ordered Hf0.75Zr0.25SSe [P3m1], biaxially strained by +2.4% in the (0001) plane / PET-OMat-S+D3(BJ) (machine-learned potential) / volume 23.7 Å³ per atom
TaNb2B2 [P4/mbm], +3% biaxial strain in the (001) plane / DFT (r2SCAN) / volume 13.2 Å³ per atom